First-principles data

r2SCAN run on SSnY2 in R3m, no. 160 finished: reflectance at 450 nm = 45 %, reflectance at 550 nm = 57 %, reflectance at 633 nm = 56 %, reflectance at 650 nm = 56 %
r2SCAN run on HfPdAuZn in F-43m finished: per-atom electron population of the occupied Zn(3d) states = 10, zinc 3d band centre (filled states only, Fermi level at zero) = -7.54 eV